Calculated properties

formula	case	method	remark	result
amorphous ternary oxide containing indium and gallium in a mole ratio of 1 to 5	O atom (neighbours Ga at 1.88 Å (which has 4 O), Ga at 1.98 Å (5 O), Ga at 2.18 Å (5 O)), defect-free, melt-quenched sample 4, broadened by 1 eV, energy scale aligned to the experimental peak of ZnO	LAK with a full core hole on r2SCAN geometries	such values missed their lab check; a learned potential made the glass	onset of the O K-edge absorption (where the cross-section reaches 0.25 Mb) 532.01 eV; centroid of the O K-edge absorption (over 528 to 548 eV) 538.23 eV; peak energy of the O K-edge absorption (1st of 3 peaks) 534.1 eV; peak energy of the O K-edge absorption (2nd of 3 peaks) 535.4 eV; peak energy of the O K-edge absorption (3rd of 3 peaks) 539.9 eV
amorphous ternary oxide containing gallium and zinc in a mole ratio of 2 to 1	O atom (of a hydroxyl; neighbours Ga at 1.92 Å (which has 4 O), Ga at 1.94 Å (5 O); H at 0.990 Å; 0.99 Å from the defect) at interstitial H (charge +1; as a hydroxyl; nearest metals Ga at 2.4 Å, Ga at 2.4 Å, Ga at 2.6 Å, Ga at 2.9 Å and Ga at 2.9 Å), spectrum broadened by 1 eV, photon energies calibrated using the experimental ZnO peak	LAK with a full core hole on r2SCAN geometries	such values missed their lab check; a learned potential made the glass; includes a lasting rearrangement of the glass	onset of the O K-edge absorption (where the cross-section reaches 0.25 Mb) 534.30 eV; centroid of the O K-edge absorption (over 528 to 548 eV) 539.62 eV; peak energy of the O K-edge absorption (the only peak) 538.9 eV
amorphous In-Zn oxide (In:Zn = 2:1)	O atom (neighbours In at 2.09 Å (which has 5 O), In at 2.13 Å (6 O), In at 2.22 Å (6 O), In at 2.23 Å (6 O)), defect-free, quenched sample 2, 1 eV broadening, energy scale calibrated to ZnO's measured peak	LAK with a full core hole on r2SCAN geometries	such values missed their lab check; a learned potential made the glass	onset of the O K-edge absorption (where the cross-section reaches 0.25 Mb) 531.98 eV; centroid of the O K-edge absorption (over 528 to 548 eV) 538.25 eV; peak energy of the O K-edge absorption (1st of 2 peaks) 533.6 eV; peak energy of the O K-edge absorption (2nd of 2 peaks) 537.6 eV
amorphous In-Ga-Zn oxide (In:Ga:Zn = 3:2:1)	O atom (neighbours In at 2.11 Å (which has 6 O), In at 2.16 Å (6 O), In at 2.21 Å (6 O), Zn at 2.22 Å (5 O)), defect-free, quenched sample 6, 1 eV broadening, energy scale calibrated to ZnO's measured peak	r2SCAN with a full core hole	such values missed their lab check; a learned potential made the glass	onset of the O K-edge absorption (where the cross-section reaches 0.25 Mb) 531.44 eV; centroid of the O K-edge absorption (over 528 to 548 eV) 538.28 eV; peak energy of the O K-edge absorption (1st of 4 peaks) 532.9 eV; peak energy of the O K-edge absorption (2nd of 4 peaks) 535.6 eV; peak energy of the O K-edge absorption (3rd of 4 peaks) 538.1 eV; peak energy of the O K-edge absorption (4th of 4 peaks) 540.4 eV
InGaZnO4 quenched into the amorphous state at 270 K ps⁻¹	O atom (neighbours Ga at 1.85 Å (which has 4 O), Ga at 2.01 Å (5 O), In at 2.08 Å (5 O)), defect-free, melt-quenched sample 8, broadened by 1 eV, energy scale aligned to the experimental peak of ZnO	r2SCAN with half a core hole	such values missed their lab check; a learned potential made the glass	onset of the O K-edge absorption (where the cross-section reaches 0.25 Mb) 532.32 eV; centroid of the O K-edge absorption (over 528 to 548 eV) 538.67 eV; peak energy of the O K-edge absorption (1st of 2 peaks) 535.2 eV; peak energy of the O K-edge absorption (2nd of 2 peaks) 541.5 eV
amorphous In-Ga-Zn oxide (In:Ga:Zn = 2:3:1)	O atom (neighbours Ga at 1.85 Å (which has 4 O), Ga at 1.95 Å (5 O), Ga at 1.96 Å (4 O)), defect-free, quenched sample 3, 1 eV broadening, energy scale calibrated to ZnO's measured peak	r2SCAN with a full core hole	such values missed their lab check; a learned potential made the glass	onset of the O K-edge absorption (where the cross-section reaches 0.25 Mb) 532.18 eV; centroid of the O K-edge absorption (over 528 to 548 eV) 538.88 eV; peak energy of the O K-edge absorption (1st of 3 peaks) 534.4 eV; peak energy of the O K-edge absorption (2nd of 3 peaks) 538.5 eV; peak energy of the O K-edge absorption (3rd of 3 peaks) 541.4 eV
amorphous ternary oxide containing indium and zinc in a mole ratio of 1 to 1	O atom (neighbours Zn at 1.98 Å (which has 4 O), Zn at 2.10 Å (4 O), In at 2.20 Å (6 O), In at 2.31 Å (5 O)), defect-free, melt-quenched sample 5, broadened by 1 eV, energy scale aligned to the experimental peak of ZnO	r2SCAN with a full core hole	such values missed their lab check; a learned potential made the glass	onset of the O K-edge absorption (where the cross-section reaches 0.25 Mb) 531.67 eV; centroid of the O K-edge absorption (over 528 to 548 eV) 538.17 eV; peak energy of the O K-edge absorption (1st of 3 peaks) 533.4 eV; peak energy of the O K-edge absorption (2nd of 3 peaks) 538.4 eV; peak energy of the O K-edge absorption (3rd of 3 peaks) 544.2 eV
amorphous ternary oxide containing indium and zinc in a mole ratio of 1 to 5	O atom (neighbours Zn at 1.94 Å (which has 4 O), Zn at 2.00 Å (4 O), Zn at 2.09 Å (5 O), In at 2.17 Å (5 O)), defect-free, melt-quenched sample 2, broadened by 1 eV, energy scale aligned to the experimental peak of ZnO	r2SCAN with a full core hole	such values missed their lab check; a learned potential made the glass	onset of the O K-edge absorption (where the cross-section reaches 0.25 Mb) 531.57 eV; centroid of the O K-edge absorption (over 528 to 548 eV) 538.72 eV; peak energy of the O K-edge absorption (1st of 4 peaks) 533.1 eV; peak energy of the O K-edge absorption (2nd of 4 peaks) 537.4 eV; peak energy of the O K-edge absorption (3rd of 4 peaks) 541.2 eV; peak energy of the O K-edge absorption (4th of 4 peaks) 543.2 eV
amorphous ternary oxide containing gallium and zinc in a mole ratio of 5 to 1	O atom (neighbours Ga at 1.84 Å (which has 4 O), Ga at 1.89 Å (4 O), Ga at 1.92 Å (4 O); 2.33 Å from the defect) at an O vacancy (charge +2; the missing O was bonded to 3 Ga; nearest metals Ga at 1.9 Å, Ga at 2.2 Å, Ga at 2.3 Å, Ga at 3.0 Å and Ga at 3.5 Å), spectrum broadened by 1 eV, photon energies calibrated using the experimental ZnO peak	LAK with a full core hole on r2SCAN geometries	such values missed their lab check; a learned potential made the glass	onset of the O K-edge absorption (where the cross-section reaches 0.25 Mb) 533.00 eV; centroid of the O K-edge absorption (over 528 to 548 eV) 538.81 eV; peak energy of the O K-edge absorption (1st of 2 peaks) 534.4 eV; peak energy of the O K-edge absorption (2nd of 2 peaks) 537.5 eV
amorphous indium gallium zinc oxide with an atomic ratio of In:Ga:Zn = 1:3:2	O atom (neighbours Ga at 1.91 Å (which has 4 O), Zn at 1.96 Å (4 O), Zn at 2.11 Å (4 O), In at 2.20 Å (5 O); 2.18 Å from the defect) at an O vacancy (charge +2; the missing O was bonded to 3 Ga and 1 Zn; nearest metals Ga at 2.1 Å, Ga at 2.3 Å, Ga at 2.3 Å, Zn at 2.4 Å and Ga at 3.0 Å), spectrum broadened by 1 eV, photon energies calibrated using the experimental ZnO peak	r2SCAN with half a core hole	such values missed their lab check; a learned potential made the glass	onset of the O K-edge absorption (where the cross-section reaches 0.25 Mb) 532.05 eV; centroid of the O K-edge absorption (over 528 to 548 eV) 538.91 eV; peak energy of the O K-edge absorption (1st of 2 peaks) 534.6 eV; peak energy of the O K-edge absorption (2nd of 2 peaks) 544.3 eV
amorphous ternary oxide containing gallium and zinc in a mole ratio of 1 to 1	O atom (neighbours Ga at 1.92 Å (which has 4 O), Ga at 1.95 Å (4 O), Ga at 1.98 Å (4 O), Zn at 2.22 Å (4 O)), defect-free, melt-quenched sample 5, broadened by 1 eV, energy scale aligned to the experimental peak of ZnO	r2SCAN with a full core hole	such values missed their lab check; a learned potential made the glass	onset of the O K-edge absorption (where the cross-section reaches 0.25 Mb) 533.37 eV; centroid of the O K-edge absorption (over 528 to 548 eV) 538.41 eV; peak energy of the O K-edge absorption (1st of 2 peaks) 534.9 eV; peak energy of the O K-edge absorption (2nd of 2 peaks) 537.9 eV
amorphous ternary oxide containing gallium and zinc in a mole ratio of 1 to 5	O atom (neighbours Ga at 1.85 Å (which has 4 O), Zn at 1.91 Å (4 O), Zn at 2.04 Å (4 O), Zn at 2.09 Å (4 O)), defect-free, melt-quenched sample 5, broadened by 1 eV, energy scale aligned to the experimental peak of ZnO	r2SCAN with a full core hole	such values missed their lab check; a learned potential made the glass	onset of the O K-edge absorption (where the cross-section reaches 0.25 Mb) 532.81 eV; centroid of the O K-edge absorption (over 528 to 548 eV) 538.69 eV; peak energy of the O K-edge absorption (1st of 2 peaks) 535.3 eV; peak energy of the O K-edge absorption (2nd of 2 peaks) 537.7 eV